Calculated properties

Crystal, Space group, Case, Method, Remark, ΔE_sub [eV]
ordered Cd0.5Hg0.5S, No. 156, "Se incorporated on the S sublattice (Se(S)) (next to 1 Cd and 3 Hg), 1 in 18", PBE, -, -0.06
titanium chromium boride TiCrB4, No. 191, "Hf incorporated on the Ti sublattice (Hf(Ti)), 1 in 4", SCAN, doubtful: it includes the strain energy of another functional's geometry, 0.42